Calculated properties

HSE12 predicts that a 2D sheet of S4 Sn1 Te1 in C2/m (layer count 1) has an electron affinity of 4.77 eV.
DFT-PBEsol predicts that a substitutional strontium impurity at the rubidium site in Mg2 Na1 P2 Rb1 in P4mm (1 in every 8 substituted) has a substitution energy of -0.12 eV.
DFT-r2SCAN predicts that the Au1 Pt2 Sr6 (101̄0) surface in P3̄1m (12.9 Å thin film) (remark: doubtful) has a density of states within about 0.2 eV of the Fermi level of 0.494 states/eV per atom.
DFT-r2SCAN predicts that a substitutional indium impurity at the nickel site in cubic perovskite potassium nickel trifluoride (1 in every 6 substituted) (remark: doubtful: the moment doesn't fit the electron count, so bands are partly filled on this k-mesh) has a calculated widest gap near the Fermi level of 1.926 eV and a calculated gap between filled and empty levels of 0.000 eV. Measurements on undoped KNiF3 (cubic perovskite, Pm-3m) find a band gap of 6.2 eV (approximate value).
HISS gives the (11-20) surface of InGa3BP5 in R3m (7.6 Å film) a calculated band gap of 2.00 eV.
DFT-HSE06 gives La1 N2 O1 Ta1 in Pbcm a formation energy of -2.09 eV per atom.
PET-OMAD-S (machine-learned potential) gives Ag4 Al3 Ba4 Ga1 Mg4 in R3m a formation energy of -0.17 eV per atom.
optB86b-vdW gives Ir1 K1 S2 in R3̄m (remark: doubtful: it includes the strain energy of another functional's geometry) a formation energy of -0.85 eV per atom.
PET-MAD-S 1.6 (machine-learned potential) predicts that Au2 Zr1 in I4/mmm has a volume of 18.9 Å³ per atom.
DFT-r2SCAN predicts that a neutral iridium vacancy defect in Hf2 Ir1 Ta1 in P4/mmm (simulation box of 32 atoms) has a mean outward shift of the defect site's first shell of neighbours of -0.051 Å and a largest shift of a host atom of 0.051 Å.
DFT-PBEsol predicts that Al2 Cr1 Fe1 Mg2 O8 in Imm2 (remark: not the ground state) has a bulk modulus of 185 GPa.
DFT-HSE06 predicts that the (10-10) surface of AuCu2Sn3 in P-3m1 (10.9 Å film) has a density of states within about 0.2 eV of the Fermi level of 0.367 states/eV per atom.